- amorphous InGaZnO4 of low density (5.24 g/cm³), Zn atom (bonded to 4 O at 1.87 to 2.10 Å), defect-free, quenched sample 7: HSE06 on r²SCAN geometries (remark: such values missed their lab check; a learned potential made the glass) ⁶⁷Zn C_Q -31.5 MHz